Computed values

Task: estimate the DFT (r2SCAN) result for rhombohedral HfTi2Tl2C2 (space group R-3m, No. 166).
Answer: magnetization M 0.00 μ_B/atom

Task: estimate the r2SCAN+U result for La3Fe5O12 garnet.
Answer: magnetization M 0.25 μ_B/atom